a film of rhombohedral Bi2Te3(0001) on cubic GaSb(111)A was studied in r²SCAN+rVV10 with HSE06 band edges, where its valence offset (film less substrate) equals -1.22 eV and its conduction offset (film less substrate) equals -1.57 eV.
Within r²SCAN+rVV10 with HSE06 band edges, a film of cubic GaN(110) on cubic ZnTe(110) is found to have a valence offset (film less substrate) of -1.23 eV and a conduction offset (film less substrate) of -0.256 eV.
Pm-3m CsPbBr3(100) on R-3c Al2O3(0001) was studied in r²SCAN+rVV10 with HSE06 band edges, where its valence offset (film less substrate) equals 2.91 eV and its conduction offset (film less substrate) equals -4.26 eV.
a film of hexagonal MoSe2(0001) on rhombohedral GeSb2Te4(0001) was studied in r²SCAN+rVV10 with HSE06 band edges, where its valence offset (film less substrate) equals -0.582 eV and its conduction offset (film less substrate) equals 0.591 eV.
Within r²SCAN+rVV10 with HSE06 band edges, a film of tetragonal NiF2(110) on cubic CdTe(110) is found to have a valence offset (film less substrate) of -2.78 eV and a conduction offset (film less substrate) of 1.91 eV.
a film of orthorhombic Si2N2O(010) on hexagonal WSe2(0001) was studied in r²SCAN+rVV10 with HSE06 band edges, where its valence offset (film less substrate) equals -2.47 eV and its conduction offset (film less substrate) equals 2.76 eV.
Within r²SCAN+rVV10 with HSE06 band edges, Pnnm OsSb2(101) on Fm-3m PbS(100) is found to have a valence offset (film less substrate) of 0.244 eV and a conduction offset (film less substrate) of 0.685 eV.
Within r²SCAN+rVV10 with HSE06 band edges, Immm LiC(101) on Fm-3m BaTe(100), fit 2 is found to have a valence offset (film less substrate) of -2.57 eV and a conduction offset (film less substrate) of 0.0251 eV.
Within r²SCAN+rVV10 with HSE06 band edges, Pnma CaZrO3(010) on F-43m ZnS(110) is found to have a valence offset (film less substrate) of -1.73 eV and a conduction offset (film less substrate) of 0.495 eV.
Within r²SCAN+rVV10 with HSE06 band edges, a film of orthorhombic CaCl2(110) on tetragonal CaHBr(001) is found to have a valence offset (film less substrate) of -1.11 eV and a conduction offset (film less substrate) of 0.784 eV.
R-3 CaSnO3(0001) on P63/mmc WSe2(0001) was studied in r²SCAN+rVV10 with HSE06 band edges, where its valence offset (film less substrate) equals -1.71 eV and its conduction offset (film less substrate) equals 1.67 eV.
Within r²SCAN+rVV10 with HSE06 band edges, F-43m SiGe(110) on P-4m2 Ga2AsP(100) [zincblende (110)] is found to have a valence offset (film less substrate) of 0.465 eV and a conduction offset (film less substrate) of -0.287 eV.
Within r²SCAN+rVV10 with HSE06 band edges, a film of cubic ScPdSb(110) on orthorhombic Na2S5(110) is found to have a valence offset (film less substrate) of 1.68 eV and a conduction offset (film less substrate) of -0.704 eV.
I-43m Li3NbO4(110) on P3221 SiO2(01-11) was studied in r²SCAN+rVV10 with HSE06 band edges, where its valence offset (film less substrate) equals 0.866 eV and its conduction offset (film less substrate) equals -1.51 eV.
Within r²SCAN+rVV10 with HSE06 band edges, a film of cubic NaBr(110) on cubic Sc2O3(110) is found to have a valence offset (film less substrate) of 0.421 eV and a conduction offset (film less substrate) of 0.0725 eV.
P63/mmc MoSe2(0001) on P4mm PbTiO3(100) was studied in r²SCAN+rVV10 with HSE06 band edges, where its valence offset (film less substrate) equals 0.552 eV and its conduction offset (film less substrate) equals -0.904 eV.
Within r²SCAN+rVV10 with HSE06 band edges, a film of orthorhombic As2O5(100) on tetragonal Ga2AsP(001) [zincblende (100)] is found to have a valence offset (film less substrate) of -3.83 eV and a conduction offset (film less substrate) of -1.80 eV.
Within r²SCAN+rVV10 with HSE06 band edges, R-3m RbTmO2(10-14) on R-3c Ba3W2O9(01-12) (remark: 4f levels left out) is found to have a valence offset (film less substrate) of 1.71 eV and a conduction offset (film less substrate) of 1.90 eV.
F-43m BeS(110) on I222 Ag2BaSnS4(001) was studied in r²SCAN+rVV10 with HSE06 band edges, where its valence offset (film less substrate) equals -1.53 eV and its conduction offset (film less substrate) equals 1.23 eV.
Within r²SCAN+rVV10 with HSE06 band edges, a film of cubic Cu2O(110) on tetragonal PbClF(001) is found to have a valence offset (film less substrate) of 3.57 eV and a conduction offset (film less substrate) of 1.23 eV.
a film of tetragonal ZnGa2Te4(100) on cubic BaSnO3(100) was studied in r²SCAN+rVV10 with HSE06 band edges, where its valence offset (film less substrate) equals 0.673 eV and its conduction offset (film less substrate) equals -0.372 eV.
a film of cubic IrP3(100) on cubic NaBr(100) was studied in r²SCAN+rVV10 with HSE06 band edges, where its valence offset (film less substrate) equals 2.09 eV and its conduction offset (film less substrate) equals -2.56 eV.
a film of rhombohedral InGaZnO4(11-20) on trigonal BaMg2As2(0001) was studied in r²SCAN+rVV10 with HSE06 band edges, where its valence offset (film less substrate) equals -1.95 eV and its conduction offset (film less substrate) equals -0.540 eV.
a film of tetragonal ScVO4(110) on orthorhombic Cu2HgSiS4(110) was studied in r²SCAN+rVV10 with HSE06 band edges, where its valence offset (film less substrate) equals -2.84 eV and its conduction offset (film less substrate) equals -0.343 eV.
a film of trigonal HfS2(0001) on monoclinic LaVO4(010) was studied in r²SCAN+rVV10 with HSE06 band edges, where its valence offset (film less substrate) equals 1.31 eV and its conduction offset (film less substrate) equals -1.97 eV.
a film of orthorhombic GeSe(100) on rhombohedral NaYS2(0001) was studied in r²SCAN+rVV10 with HSE06 band edges, where its valence offset (film less substrate) equals -0.294 eV and its conduction offset (film less substrate) equals -2.14 eV.
Within r²SCAN+rVV10 with HSE06 band edges, Fm-3m CaO(100) on P-4m2 Si3Ge(110) [diamond structure (100)] is found to have a valence offset (film less substrate) of -3.66 eV and a conduction offset (film less substrate) of 0.825 eV.
Within r²SCAN+rVV10 with HSE06 band edges, Pnma CaZrO3(001) on F-43m BAs(110) is found to have a valence offset (film less substrate) of -4.44 eV and a conduction offset (film less substrate) of -0.564 eV.
Within r²SCAN+rVV10 with HSE06 band edges, a film of cubic BaSe(100) on hexagonal MoSe2(0001) is found to have a valence offset (film less substrate) of 0.102 eV and a conduction offset (film less substrate) of 1.37 eV.
a film of tetragonal MgGeP2(110) on trigonal SnS2(0001) was studied in r²SCAN+rVV10 with HSE06 band edges, where its valence offset (film less substrate) equals 0.934 eV and its conduction offset (film less substrate) equals 0.736 eV.
Within r²SCAN+rVV10 with HSE06 band edges, a film of tetragonal AlInP2(001) [zincblende (100)] on cubic LiF(100) is found to have a valence offset (film less substrate) of 5.23 eV and a conduction offset (film less substrate) of -4.43 eV.
Within r²SCAN+rVV10 with HSE06 band edges, a film of cubic MgS(100) on cubic CsHgF3(100) is found to have a valence offset (film less substrate) of 1.40 eV and a conduction offset (film less substrate) of 2.90 eV.